DFT results

low-density a-InGaZnO$_{4}$ (ρ = 5.53 g/cm³), O atom (bonded to 1 Ga and 2 Zn; 2.56 Å from the defect) at an O vacancy (charge +2; the missing O was bonded to 1 Ga and 2 Zn; nearest metals Zn at 2.2 Å, Ga at 2.3 Å, Zn at 2.5 Å, Zn at 3.1 Å and Ga at 3.7 Å)
functional: r2SCAN
remark: such values missed their lab check; a learned potential made the glass
¹⁷O quadrupole coupling constant (C_Q): 4.56 MHz
electric field gradient asymmetry parameter: 0.80

In-Ga-Zn oxide (amorphous, 1:4:1 metal atomic ratio), O atom (neighbours Ga at 1.88 Å (which has 4 O), Ga at 2.05 Å (5 O), In at 2.16 Å (4 O), Ga at 2.33 Å (6 O); 3.24 Å from the defect) at an O vacancy (charge +1; the missing O was bonded to 1 In, 1 Ga and 1 Zn; nearest metals In at 2.0 Å, Ga at 2.1 Å, Zn at 2.2 Å, Ga at 3.3 Å and Ga at 3.7 Å)
functional: r2SCAN
remark: not checked against measurements; a learned potential made the glass; this form is never the stable one in HSE06
¹⁷O a$_{iso}$: -73.0 MHz
smallest-magnitude principal component of the oxygen-17 hyperfine interaction: -61.0 MHz
intermediate-magnitude principal value of the ¹⁷O hyperfine tensor: -61.0 MHz
¹⁷O hyperfine tensor eigenvalue of greatest magnitude: -97.0 MHz

gaseous Cr(CO)5, name: pentacarbonylchromium
functional: ωB97M-V//ωB97X-D3(BJ)
remark: far from the other functionals
ionization energy without geometry relaxation: 7.93 eV

gas-phase reaction TiCp(NMe2)3 + HF → TiF(NMe2)3 + CpH
functional: transition-state theory on r²SCAN-D4//PBE0-D3(BJ)
remark: not checked against measurements; the barrier from the reactants' complex may be much higher
log10 k$_{eff}$ (s⁻¹) per molecule at 100 Pa co-reactant pressure and 200 °C: 0.1
log10 k$_{eff}$ (s⁻¹) per molecule at 100 Pa co-reactant pressure and 300 °C: 0.5
log10 k$_{eff}$ (s⁻¹) per molecule at 100 Pa co-reactant pressure and 400 °C: 0.8

third intermediate in the aqueous cleavage of the Si-Si bond of Si(SiH3)(OH)2-SiH3 (a cluster model of silicon) by water (helped by ethylenediamine), 3 further explicit waters, etchant at 1 mol/L, associative path; at this point: with the bond broken and a new group on the center
functional: ωB97M-V/SMD//B3LYP-D4
q$_{IAO}$(central Si): 1.52 e
leaving Si atom charge (IAO): -0.28 e

reaction Ru(dmbd)(CO)2* → Ru(CO)2* + dmbd* on Ru(10-11), dmbd: 2,3-dimethylbutadiene
functional: RPBE//rev-vdW-DF2
remark: this method puts whole depositions too far uphill
reaction energy for separately adsorbed reactants and products: -0.16 eV

a bilayer of WSSe (S-W-Se from the bottom) on WSSe (Se-W-S from the bottom) in AbA BcB stacking, sites lettered from the bottom, anions in capitals
functional: r²SCAN+rVV10
remark: not checked against measurements
energy of the valence band top at the Gamma point measured from the vacuum level above: -4.783 eV
fraction of the VBM probability density in layer 1 from the bottom: 47 %
fraction of the VBM probability density in layer 2 from the bottom: 53 %
K-point conduction-band minimum (CBM) measured from the upper-surface vacuum level: -3.528 eV
fraction of the CBM state localized on layer 1 from the bottom: 100 %
fraction of the CBM state localized on layer 2 from the bottom: 0.00 %

TaN in P$\bar{6}$m2, C interstitial migration, at rest C takes a site of N and pushes that atom out, in the fastest direction, within the (001) plane, under 1 bar each of CH4 and H2, as if the solution stayed dilute and no compound formed
functional: r²SCAN+rVV10 + harmonic transition-state theory on rescaled r²SCAN geometries and vibrations
remark: not checked against measurements; a lower path may have been missed
log₁₀[Φ/(atoms m⁻¹ s⁻¹)] at 100 °C: -100.6
log₁₀[Φ/(atoms m⁻¹ s⁻¹)] at 400 °C: -43.2
log₁₀[Φ/(atoms m⁻¹ s⁻¹)] at 800 °C: -16.4